Compound  Symmetry  Theory  HSE06 minimum same-k energy spacing from the lowest conduction band to the next near the conduction band minimum (up to 5 eV) [eV]
BaAs₂O₆  C2/c  HSE06  1.57
Ba3Ga3NbSi2O14  P321  HSE06  0.11